DFT results

Task: estimate the r2SCAN, for its lowest face result for YHfZr7Al3 [Cmmm].
Answer: surface energy 1.29 J/m² and work function 3.50 eV

Task: estimate the r2SCAN, for its lowest face result for Hf6BeGe2 [P-62m].
Answer: surface energy 2.02 J/m² and work function 4.12 eV

Task: estimate the r2SCAN, for its lowest face result for W9Re [P4/mmm].
Answer: surface energy 3.47 J/m² and work function 4.87 eV

Q: What does r2SCAN, for its lowest face give for Ba2TiSnO6 [Fm-3m]?
A: The surface energy is 1.19 J/m² and the ionisation energy of the face is 6.03 eV.